crystal  space group  case  theory  remark  result
Ca3LaFe4C4  I4mm  -0.5% biaxial strain in the (100) plane  SevenNet-0 (machine-learned potential)  -  energy relative to the unstrained cell 0.252 meV/atom; mean in-plane stress, positive in tension -0.485 GPa
monoclinic RbCdIrBr4Cl2  #5  +3.6% biaxial strain in the (100) plane, other dimensions held  DFT (PBEsol)  -  energy relative to the unstrained cell 8.213 meV/atom; mean in-plane stress, positive in tension 1.028 GPa
Ag2In2SeS3  C2  +1% biaxial strain in the (001) plane  r2SCAN meta-GGA  -  energy relative to the unstrained cell 0.893 meV/atom; mean in-plane stress, positive in tension 0.564 GPa
CaZn7O8  P3m1  +2.25% biaxial strain in the (10-10) plane  SevenNet-l3i5 (machine-learned potential)  -  energy relative to the unstrained cell 5.933 meV/atom; mean in-plane stress, positive in tension 3.275 GPa
monoclinic lutetium orthotantalate  #13  +2.4% uniaxial strain along [010], other dimensions held  r2SCAN meta-GGA  -  energy relative to the unstrained cell 2.249 meV/atom; uniaxial stress, positive in tension 2.356 GPa
tetragonal ordered CdSn0.5Si0.5As2  #121  +3.6% uniaxial strain along [100], other dimensions held  HSE12s  -  energy relative to the unstrained cell 8.766 meV/atom; uniaxial stress, positive in tension 2.955 GPa
tetragonal Sc-Co-Ni-Zn compound Sc6CoNi3Zn2  #107  +1.6% biaxial strain in the (001) plane, other dimensions held  MACE-MPA-0 (machine-learned potential)  -  energy relative to the unstrained cell 5.447 meV/atom; mean in-plane stress, positive in tension 3.142 GPa
trigonal RbPtO6Cl  #149  +1% uniaxial strain along [0001], other dimensions held  r²SCAN+rVV10  -  energy relative to the unstrained cell 0.320 meV/atom; uniaxial stress, positive in tension 0.716 GPa
rhombohedral ordered Sc0.5Al0.5N  #166  -1.6% uniaxial strain along [11-20]  WC  -  energy relative to the unstrained cell 3.335 meV/atom; uniaxial stress, positive in tension -6.955 GPa
zincblende gallium(III) antimonide  -  +1.5% shear strain between [110] and [001]  r2SCAN meta-GGA  -  energy relative to the unstrained cell 0.863 meV/atom; shear stress 0.641 GPa
hexagonal yttrium disilicide  #191  +2.4% uniaxial strain along [1-100]  r2SCAN meta-GGA  doubtful  energy relative to the unstrained cell -5.790 meV/atom
wurtzite indium(III) antimonide  -  +1.5% uniaxial strain along [0001], other dimensions held  PET-OMat-S (machine-learned potential)  -  energy relative to the unstrained cell 1.935 meV/atom; uniaxial stress, positive in tension 1.095 GPa
TiSiO4  I-4  +1.5% biaxial strain in the (001) plane  rigid-ion Morse (force field)  -  energy relative to the unstrained cell 2.435 meV/atom; mean in-plane stress, positive in tension 1.293 GPa
SiTe2  Ibam  +1.5% biaxial strain in the (001) plane  r²SCAN+D3(BJ)  -  energy relative to the unstrained cell 1.128 meV/atom; mean in-plane stress, positive in tension 0.329 GPa
monoclinic silicon dioxide  #5  -1.5% uniaxial strain along [100]  CHGNet 0.3.0 (machine-learned potential)  -  energy relative to the unstrained cell 0.575 meV/atom; uniaxial stress, positive in tension -0.674 GPa
monoclinic cadmium zinc telluride CdZn2Te3  #9  +1.5% biaxial strain in the (001) plane  SevenNet-l3i5+D3(BJ) (machine-learned potential)  -  energy relative to the unstrained cell 3.561 meV/atom; mean in-plane stress, positive in tension 1.238 GPa
monoclinic BaSr2Tl3S3Cl3  #8  +2% biaxial strain in the (001) plane, other dimensions held  r2SCAN meta-GGA  -  energy relative to the unstrained cell 4.536 meV/atom; mean in-plane stress, positive in tension 1.082 GPa
orthorhombic ordered Ga0.2In0.8P0.4As0.6  #44  +1% biaxial strain in the (001) plane  DFT-LDA  -  energy relative to the unstrained cell 1.399 meV/atom; mean in-plane stress, positive in tension 0.875 GPa
wurtzite cadmium(II) telluride  -  +3% shear strain between [11-20] and [1-100]  bond-order (force field)  -  energy relative to the unstrained cell 1.511 meV/atom; shear stress 0.473 GPa
rhombohedral cadmium carbodiimide  #166  +0.5% biaxial strain in the (0001) plane  rev-vdW-DF2  -  energy relative to the unstrained cell 0.259 meV/atom; mean in-plane stress, positive in tension 0.611 GPa
rhombohedral Na3MoO3F3  #146  -3% biaxial strain in the (0001) plane  r2SCAN meta-GGA  -  energy relative to the unstrained cell 8.031 meV/atom; mean in-plane stress, positive in tension -3.342 GPa
A-lanthanum(III) oxide  -  -0.75% uniaxial strain along [1-100]  DFT-LDA  -  energy relative to the unstrained cell 0.326 meV/atom; uniaxial stress, positive in tension -0.842 GPa
cubic lithium scandium nickel silicide LiScNiSi  #216  -1.2% biaxial strain in the (001) plane  DFT (PBEsol)  -  energy relative to the unstrained cell 2.776 meV/atom; mean in-plane stress, positive in tension -2.800 GPa
monoclinic ordered ZnSe0.6S0.2Te0.2  #8  -1% biaxial strain in the (001) plane  DFT-LDA  -  energy relative to the unstrained cell 1.373 meV/atom; mean in-plane stress, positive in tension -0.970 GPa
B11 TiAg  #129  +2.4% uniaxial strain along [110], other dimensions held  EAM (force field)  -  energy relative to the unstrained cell 3.413 meV/atom; uniaxial stress, positive in tension 2.473 GPa
monoclinic potassium lithium thorium oxide K2Li2ThO4  #12  -1.5% biaxial strain in the (001) plane  r2SCAN meta-GGA  -  energy relative to the unstrained cell 1.944 meV/atom; mean in-plane stress, positive in tension -1.113 GPa
tetragonal AlB2N3  #119  -0.5% biaxial strain in the (001) plane  r2SCAN meta-GGA  -  energy relative to the unstrained cell 0.850 meV/atom; mean in-plane stress, positive in tension -3.261 GPa
zincblende zinc telluride  -  -1.5% biaxial strain in the (001) plane  DFT-LDA  -  energy relative to the unstrained cell 2.910 meV/atom; mean in-plane stress, positive in tension -1.169 GPa
MgSbO2F  P21/m  +2% uniaxial strain along [001]  r²SCAN+rVV10+SOC  -  energy relative to the unstrained cell 1.431 meV/atom; uniaxial stress, positive in tension 1.752 GPa
open-framework elemental silicon (Si24)  -  -1% biaxial strain in the (010) plane  DFT-LDA  -  energy relative to the unstrained cell 2.353 meV/atom; mean in-plane stress, positive in tension -1.799 GPa
LiSnAs  R-3m  -2% biaxial strain in the (10-10) plane  DFT-LDA  -  energy relative to the unstrained cell 5.043 meV/atom; mean in-plane stress, positive in tension -1.865 GPa
MgAg2Cu  I4/mmm  +2.4% biaxial strain in the (110) plane  PET-OMAD-S (machine-learned potential)  -  energy relative to the unstrained cell 8.526 meV/atom; mean in-plane stress, positive in tension 3.597 GPa